r²SCAN with the RPA's correction gives a neutral nitrogen vacancy (V$_{N}$) in Nb$_4$N$_5$ in I4/m, no. 87 a N vacancy formation energy with RPA correction of 2.26 eV.